Calculations on Sr3Ir4Al4 in I-43m with r2SCAN yield a ⟨V_Bader⟩(Sr) of 19.1 Å³, a ⟨V_Bader⟩(Ir) of 34.0 Å³ and a ⟨V_Bader⟩(Al) of 10.1 Å³.

Calculations on Mg2NiPt in Cmmm, no. 65 with r2SCAN yield a ⟨V_Bader⟩(Mg) of 5.2 Å³, a ⟨V_Bader⟩(Ni) of 20.3 Å³ and a ⟨V_Bader⟩(Pt) of 27.9 Å³.

With r2SCAN, we obtain for Ga2Sr3Zn4 in C2/m, no. 12 a ⟨V_Bader⟩(Sr) of 20.3 Å³, a ⟨V_Bader⟩(Zn) of 25.9 Å³ and a ⟨V_Bader⟩(Ga) of 29.9 Å³.

With r2SCAN, we obtain for Co2Ga5Y in Immm, no. 71 a ⟨V_Bader⟩(Y) of 16.6 Å³, a ⟨V_Bader⟩(Co) of 14.9 Å³ and a ⟨V_Bader⟩(Ga) of 16.3 Å³.